Computed values

With DFT (PBE), we obtain for Ba2WTeO8 (space group I-4) (remark: doubtful: it includes the strain energy of another functional's geometry) a ΔE_f of -2.2 eV atom⁻¹.
With optB88-vdW, we obtain for ordered In0.5Al0.5P0.5As0.5 (space group Pmn2_1) (remark: doubtful: it includes the strain energy of another functional's geometry) a ΔE_f of -0.4 eV atom⁻¹.